Pd9Nb2Y (No. 123), W_Nb center, on 1 of 8 sublattice sites
functional: r2SCAN
cell parameter a: 3.981 Å
lattice parameter c: 12.02 Å
avg. dopant–NN distance (12 neighbors): 2.772 Å
per-atom volume change ΔV/V_0: -0.195 %

ThNAt (P4/nmm)
functional: r2SCAN+D3(BJ)
reciprocal of the direction-averaged inverse hole effective mass: 0.443 m₀

D03 Fe3Ge, Si_Ge center, on 1 of 8 sublattice sites
functional: r2SCAN
average DOS within approximately ±0.4 eV of the Fermi level: 0.777 states/eV per atom
electron spin polarization in an energy window around E_F: -49.57 %
maximum spin magnetic moment on a single atom: 2.722 μB

Zr2Ta3Ge4 (P21/c), (010) surface, 3.5 Å film
functional: r2SCAN
average DOS within approximately ±0.2 eV of the Fermi level: 0.860 states/eV per atom

RbSb(100) (No. 19), film thickness 10.8 Å
functional: r2SCAN
surface energy: 0.3 J/m^2

SnGeS2Se2 (No. 156), P_Se center (next to 3 Ge), on 1 of 8 sublattice sites
functional: LC-ωPBE
remark: doubtful
theoretical widest DOS gap near the Fermi level E_F: 4.930 eV
theoretical energy separation between the highest filled and lowest empty states: 4.930 eV

CoSe (cobalt(II) selenide) (No. 166), sheet, 4 ML
functional: PBEsol+DMFT
max. long-lived d moment (PM state): 0.348 μB
largest instantaneous d-shell magnetic moment: 1.529 μB
ratio of the quasiparticle effective mass to the band mass: 1.615

AuCuNi3Sn2 (Cm), (010) surface, 9.8 Å film
functional: r2SCAN
average nearest-neighbor distance ⟨d_NN⟩: 2.457 Å
film thickness t from the outermost nuclear positions: 8.148 Å
shortest interatomic distance d_min: 2.328 Å

ZnV2N(11-20) (No. 166), film thickness 5.7 Å
functional: PBEsol+DMFT
max. long-lived d moment (PM state): 0.511 μB
largest instantaneous d-shell magnetic moment: 1.956 μB
ratio of the quasiparticle effective mass to the band mass: 1.414

FeIn7Pt4 (No. 38), intermediate pair
functional: r2SCAN
shortest Fe–Fe distance: 4.472 Å

CsK2AsO4 (I-42m), (100) surface, 12.7 Å film
functional: HSE03
electron affinity χ: 1.7 eV

RbKCl4F2 (No. 123)
functional: r2SCAN
ΔH_mix relative to RbCl2F (P4/mmm) and KCl2F (P4/mmm): 4.913 meV per atom

Zn6Au2Pd(100) (No. 12), film thickness 16.7 Å
functional: HSE06
work function Φ: 4.1 eV

Ga3Al2B10P15 (P1), close pair
functional: SOGGA
remark: doubtful: the reference from which the result counts may be unsound
pair interaction energy (negative = attractive): 0.182 eV

WFr2OCl5 (No. 107), S_O center, on 1 of 4 sublattice sites
functional: MN15-L
average DOS within approximately ±0.4 eV of the Fermi level: 0.313 states/eV per atom

Sc4MgCaO8 (No. 160), Cd_Sc center (4-fold site), on 1 of 16 sublattice sites
functional: SevenNet-0 (machine-learned potential)
energy of substitution: 6.1 eV

BiZr(001) (No. 198), film thickness 8.6 Å
functional: LDA
remark: doubtful: it includes the strain energy of another functional's geometry
surface energy: 1.2 J/m^2

CuRh2W, (100) film, thickness ≈ 8 Å, indexed as {110} in the underlying tetragonal cell
functional: BEEF-vdW
theoretical band-gap energy: 0.0 eV

Pt5Pd4 (No. 139)
functional: r2SCAN
second-order elastic constant C33: 288.5 GPa
second-order elastic constant C44: 72.96 GPa
Poisson's ratio (Voigt–Reuss–Hill average): 0.388
longitudinal sound speed in the polycrystalline material: 4.251 km s⁻¹
transverse sound velocity v_t of the polycrystalline aggregate: 1.821 km s⁻¹
Θ_D (elastic): 247.9 K

Au2LaGe2 (No. 129), neutral Vac_Au center (4-fold site), 30 atoms/cell
functional: r2SCAN
average DOS within approximately ±0.4 eV of the Fermi level: 0.374 states/eV per atom

α-zinc orthovanadate, Ca_V center, on 1 of 4 sublattice sites
functional: r2SCAN
remark: doubtful
energy of substitution: 6.4 eV

Y2AsTe (No. 12)
functional: r2SCAN+D3(BJ)-ATM+SOC
average DOS within approximately ±0.4 eV of the Fermi level: 0.366 states/eV per atom

AlB2PAs2 (Imm2), (100) surface, 8.8 Å film
functional: SCAN
theoretical band-gap energy: 0.9 eV

Zr2HfS4Se2 (No. 164), Br_Se center, on 1 of 8 sublattice sites
functional: PBEsol
remark: doubtful
total spin magnetic moment of the cell: 0.005 μB
maximum spin magnetic moment on a single atom: 0.001 μB

SnAg2Se2Te(010) (No. 36), film thickness 3.8 Å
functional: PET-OMAD-S (machine-learned potential)
surface energy: 0.2 J/m^2

PdSc3O(110) (No. 63), film thickness 12.7 Å
functional: optPBE-vdW
average DOS within approximately ±0.2 eV of the Fermi level: 0.886 states/eV per atom

Ni2ZrMg(010) (No. 38), film thickness 6.7 Å
functional: LDA
average DOS within approximately ±0.2 eV of the Fermi level: 0.930 states/eV per atom

AlB2-type tantalum diboride, W_Ta center, on 1 of 8 sublattice sites
functional: optB86b-vdW
average DOS within approximately ±0.4 eV of the Fermi level: 0.323 states/eV per atom

Ge2Si3C3 (No. 6), B_C center (site 1 of 3), on 1 of 12 sublattice sites
functional: SevenNet-l3i5 (machine-learned potential)
energy of substitution: -0.4 eV

Cd3SSe2 (No. 157)
functional: r2SCAN
cell parameter a: 7.418 Å
lattice parameter c: 6.982 Å

IrY2Si2, (100) film, thickness: approx. 13 Å, indexing: ordered cell, substitution: Lu for outermost Y
functional: PBEsol
average DOS within approximately ±0.2 eV of the Fermi level: 0.612 states/eV per atom

RhLa2CaBa (No. 10), Cd_Ca center, on 1 of 6 sublattice sites
functional: BEEF-vdW
average DOS within approximately ±0.4 eV of the Fermi level: 1.123 states/eV per atom